Calculated properties

compound; space group; method; result
Ir3Rh; Pm-3m; r²SCAN; "D(E) averaged from about 0.4 eV below to about 0.4 eV above EF 1.038 states/eV per atom; ΔE_mix vs. Fm-3m Ir and Fm-3m Rh -12.79 meV per atom"
BaLi; Pm-3m; GGA-PBEsol; "D(E) averaged from about 0.4 eV below to about 0.4 eV above EF 1.164 states/eV per atom; Hill shear modulus 7.18 GPa; Hill-averaged Young's modulus 17.56 GPa; maximum phonon frequency at Γ (simulation cell) 232.0 cm-1; ΔE_mix vs. Im-3m Ba and Im-3m Li 43.20 meV per atom; Poisson's ratio νH in the Hill approximation 0.223"